Relaxed structures from a DFT study of B on Al's site next to a vacancy of Al in AlN (P63mc)

They can include metastable forms, forms that only their symmetry keeps from distorting, and reference structures, such as a clean host or a free molecule. Many lattices were held, and may come from another functional. Learned potentials proposed many of the starting structures, and made any amorphous part.

A supercell with the defect (34 Al, 1 B and 36 N atoms, charge -2, net moment 1 μB), relaxed in r2SCAN:
71
Lattice="-7.7678 -2.6908 -4.9789 7.7678 2.6908 -4.9789 4.6607 -8.0725 4.9789" pbc="T T T"
N -1.557 -0.917 -8.064
N 1.545 -0.897 -8.042
Al -0.011 -1.789 -7.436
N -1.541 -4.481 -5.563
N 4.609 -4.468 -5.609
N 1.562 -4.433 -5.58
N -3.118 -1.836 -5.56
N 3.114 -1.784 -5.602
N 4.663 0.896 -5.566
N 0.007 -1.816 -5.541
Al 1.542 -6.27 -5.08
Al 4.672 -6.272 -4.99
Al -3.096 -3.62 -4.961
Al 0.018 -3.593 -4.961
Al 3.099 -3.573 -4.987
Al -1.568 -0.859 -4.985
Al 1.546 -0.876 -4.983
Al 4.671 -0.899 -4.978
Al 6.219 1.795 -4.971
N -1.56 -6.261 -3.09
N 1.553 -6.265 -3.112
N 7.764 -6.291 -3.072
N 4.665 -6.244 -3.086
N -3.091 -3.59 -3.067
N 3.115 -3.576 -3.113
N 6.183 -3.589 -3.062
N -1.546 -0.91 -3.072
N 1.574 -0.907 -3.065
N 4.654 -0.912 -3.066
N 7.769 -0.89 -3.069
N 0.026 -3.604 -3.046
Al -3.115 -7.167 -2.537
Al 3.095 -7.17 -2.455
Al 6.2 -7.157 -2.475
Al -4.657 -4.498 -2.536
Al -1.535 -4.495 -2.471
Al 1.61 -4.501 -2.478
Al 4.626 -4.463 -2.453
Al 7.779 -4.47 -2.517
Al -3.108 -1.784 -2.49
Al 0.004 -1.796 -2.486
Al 3.112 -1.831 -2.453
Al 6.224 -1.804 -2.485
Al 9.345 -1.811 -2.54
Al 4.658 0.894 -2.479
Al 0.007 -7.17 -2.442
N 3.241 -7.26 -0.657
N -1.547 -9.932 -0.578
N -0.171 -7.268 -0.644
N 6.212 -7.142 -0.576
N -1.517 -4.481 -0.57
N 7.698 -4.493 -0.577
N 10.903 -4.506 -0.571
N 1.794 -4.098 -0.579
N 0.001 -1.807 -0.587
N 4.487 -4.366 -0.518
N 3.129 -1.95 -0.518
Al 0 -8.941 -0.006
Al -1.545 -6.312 -0.008
Al 4.57 -6.256 0.004
Al 7.76 -6.267 0.008
Al 0.041 -3.585 0.037
B 3.147 -3.553 0.043
Al 6.163 -3.58 0.012
Al 1.561 -0.947 0.019
N 3.118 -3.572 1.702
N 4.672 -6.279 1.908
N 7.781 -6.29 1.893
N 1.549 -6.271 2.159
Al 3.084 -7.163 2.472
Al 6.225 -7.169 2.502

A supercell with the defect (34 Al, 1 B and 36 N atoms, charge -2, net moment 1 μB), relaxed in HSE06:
71
Lattice="-7.7678 -2.6908 -4.9789 7.7678 2.6908 -4.9789 4.6607 -8.0725 4.9789" pbc="T T T"
N -1.557 -0.919 -8.064
N 1.546 -0.898 -8.041
Al -0.01 -1.789 -7.434
N -1.541 -4.482 -5.563
N 4.607 -4.468 -5.611
N 1.563 -4.432 -5.579
N -3.118 -1.838 -5.559
N 3.114 -1.784 -5.603
N 4.664 0.896 -5.565
N 0.008 -1.819 -5.54
Al 1.542 -6.272 -5.084
Al 4.673 -6.273 -4.989
Al -3.095 -3.621 -4.961
Al 0.017 -3.594 -4.962
Al 3.1 -3.573 -4.988
Al -1.566 -0.859 -4.987
Al 1.546 -0.876 -4.983
Al 4.67 -0.899 -4.978
Al 6.22 1.795 -4.97
N -1.561 -6.261 -3.089
N 1.553 -6.266 -3.112
N 7.764 -6.292 -3.071
N 4.666 -6.242 -3.084
N -3.09 -3.59 -3.066
N 3.116 -3.576 -3.113
N 6.182 -3.59 -3.061
N -1.546 -0.911 -3.071
N 1.575 -0.908 -3.064
N 4.655 -0.914 -3.065
N 7.771 -0.891 -3.069
N 0.026 -3.604 -3.045
Al -3.116 -7.168 -2.54
Al 3.096 -7.172 -2.454
Al 6.2 -7.157 -2.474
Al -4.657 -4.5 -2.538
Al -1.535 -4.495 -2.471
Al 1.61 -4.501 -2.489
Al 4.626 -4.462 -2.45
Al 7.78 -4.47 -2.515
Al -3.108 -1.784 -2.49
Al 0.004 -1.796 -2.487
Al 3.113 -1.832 -2.452
Al 6.225 -1.805 -2.485
Al 9.347 -1.812 -2.539
Al 4.659 0.893 -2.478
Al 0.007 -7.171 -2.442
N 3.243 -7.263 -0.657
N -1.547 -9.935 -0.576
N -0.174 -7.27 -0.645
N 6.213 -7.142 -0.575
N -1.517 -4.482 -0.569
N 7.695 -4.493 -0.574
N 10.904 -4.507 -0.568
N 1.798 -4.085 -0.583
N 0.001 -1.806 -0.587
N 4.478 -4.361 -0.514
N 3.131 -1.961 -0.513
Al -0.001 -8.942 -0.006
Al -1.547 -6.315 -0.009
Al 4.568 -6.258 0.003
Al 7.76 -6.268 0.009
Al 0.036 -3.58 0.038
Al 6.161 -3.58 0.013
B 3.156 -3.542 0.043
Al 1.562 -0.949 0.02
N 3.119 -3.572 1.692
N 4.672 -6.28 1.909
N 7.782 -6.292 1.894
N 1.55 -6.272 2.165
Al 3.083 -7.163 2.473
Al 6.225 -7.169 2.503

A supercell with the defect (34 Al, 1 B and 36 N atoms, charge -2, net moment 1 μB), relaxed in PBEsol:
71
Lattice="-7.7678 -2.6908 -4.9789 7.7678 2.6908 -4.9789 4.6607 -8.0725 4.9789" pbc="T T T"
N -1.561 -0.908 -8.063
N 1.544 -0.894 -8.043
Al -0.011 -1.788 -7.443
N -1.533 -4.476 -5.564
N 4.623 -4.462 -5.614
N 1.568 -4.435 -5.607
N -3.117 -1.834 -5.558
N 3.115 -1.779 -5.604
N 4.658 0.9 -5.563
N 0.005 -1.809 -5.542
Al 1.537 -6.257 -5.062
Al 4.673 -6.265 -4.995
Al -3.094 -3.622 -4.96
Al 0.027 -3.594 -4.961
Al 3.1 -3.571 -4.989
Al -1.573 -0.872 -4.982
Al 1.548 -0.873 -4.981
Al 4.678 -0.9 -4.978
Al 6.218 1.797 -4.974
N -1.554 -6.263 -3.088
N 1.549 -6.253 -3.11
N 7.76 -6.295 -3.068
N 4.661 -6.241 -3.088
N -3.085 -3.587 -3.062
N 3.115 -3.575 -3.116
N 6.181 -3.587 -3.061
N -1.547 -0.907 -3.072
N 1.575 -0.904 -3.064
N 4.654 -0.91 -3.065
N 7.767 -0.882 -3.075
N 0.033 -3.605 -3.047
Al 9.348 -1.797 -2.576
Al -3.121 -7.155 -2.545
Al 3.09 -7.163 -2.477
Al 6.192 -7.16 -2.476
Al -4.655 -4.498 -2.541
Al -1.528 -4.491 -2.471
Al 7.765 -4.476 -2.516
Al -3.109 -1.787 -2.486
Al 0.008 -1.801 -2.483
Al 6.228 -1.796 -2.488
Al 4.657 0.894 -2.481
Al 0.015 -7.165 -2.45
Al 1.619 -4.491 -2.41
Al 4.621 -4.457 -2.448
Al 3.112 -1.834 -2.441
N 3.234 -7.26 -0.663
N -1.552 -9.929 -0.579
N -0.154 -7.272 -0.632
N 6.195 -7.134 -0.573
N -1.506 -4.479 -0.569
N 7.701 -4.487 -0.58
N 10.89 -4.493 -0.572
N 1.8 -4.13 -0.556
N -0.009 -1.797 -0.587
N 4.481 -4.355 -0.519
N 3.145 -1.942 -0.508
Al -0.002 -8.961 0.001
Al -1.543 -6.299 -0.002
Al 7.757 -6.265 0.007
Al 4.565 -6.227 0.002
Al 0.086 -3.594 0.016
Al 6.157 -3.574 0.007
B 3.107 -3.547 0.022
Al 1.566 -0.956 0.011
N 3.12 -3.563 1.691
N 4.665 -6.274 1.907
N 7.778 -6.285 1.896
N 1.54 -6.276 2.133
Al 3.087 -7.165 2.472
Al 6.22 -7.167 2.499

A supercell with the defect (34 Al, 1 B and 36 N atoms, charge -2, net moment 1 μB), relaxed in RPBE:
71
Lattice="-7.7678 -2.6908 -4.9789 7.7678 2.6908 -4.9789 4.6607 -8.0725 4.9789" pbc="T T T"
N -1.561 -0.907 -8.063
N 1.545 -0.894 -8.043
Al -0.011 -1.788 -7.443
N -1.534 -4.476 -5.563
N 4.625 -4.463 -5.613
N 1.568 -4.439 -5.608
N -3.118 -1.834 -5.559
N 3.114 -1.78 -5.603
N 4.657 0.899 -5.563
N 0.004 -1.808 -5.541
Al 1.537 -6.258 -5.053
Al 4.671 -6.266 -4.996
Al -3.095 -3.621 -4.961
Al 0.027 -3.594 -4.961
Al 3.1 -3.573 -4.989
Al -1.575 -0.867 -4.984
Al 1.548 -0.873 -4.982
Al 4.678 -0.901 -4.979
Al 6.217 1.798 -4.975
N -1.552 -6.264 -3.087
N 1.55 -6.255 -3.106
N 7.76 -6.295 -3.069
N 4.659 -6.242 -3.088
N -3.085 -3.588 -3.062
N 3.113 -3.577 -3.115
N 6.181 -3.587 -3.061
N -1.548 -0.908 -3.072
N 1.575 -0.903 -3.065
N 4.653 -0.91 -3.066
N 7.766 -0.883 -3.074
N 0.035 -3.605 -3.047
Al 9.348 -1.799 -2.577
Al -3.119 -7.157 -2.544
Al 3.089 -7.163 -2.469
Al 6.193 -7.159 -2.477
Al -4.655 -4.499 -2.54
Al -1.527 -4.492 -2.471
Al 7.768 -4.475 -2.523
Al -3.109 -1.787 -2.487
Al 0.007 -1.8 -2.484
Al 6.227 -1.796 -2.487
Al 4.657 0.894 -2.481
Al 0.017 -7.164 -2.441
Al 1.619 -4.495 -2.41
Al 4.622 -4.458 -2.449
Al 3.111 -1.833 -2.442
N 3.215 -7.249 -0.654
N -1.551 -9.927 -0.579
N -0.134 -7.259 -0.621
N 6.195 -7.134 -0.573
N -1.506 -4.48 -0.569
N 7.705 -4.485 -0.584
N 10.887 -4.492 -0.577
N -0.008 -1.798 -0.587
N 4.484 -4.359 -0.519
N 1.797 -4.149 -0.549
N 3.142 -1.941 -0.511
Al -0.001 -8.955 -0.001
Al -1.538 -6.301 -0.002
Al 7.757 -6.263 0.006
Al 4.561 -6.231 0.001
Al 0.084 -3.597 0.018
B 3.107 -3.554 0.025
Al 6.16 -3.576 0.007
Al 1.566 -0.954 0.011
N 3.12 -3.565 1.697
N 4.665 -6.274 1.906
N 7.777 -6.282 1.896
N 1.539 -6.274 2.1
Al 3.084 -7.163 2.464
Al 6.22 -7.167 2.498
